DFT results

## ruthenium aluminum phosphide Ru2AlP (space group Cmcm), (100)-oriented surface, t_film = 7.7 Å
SOGGA results
workfunction: 4.32 eV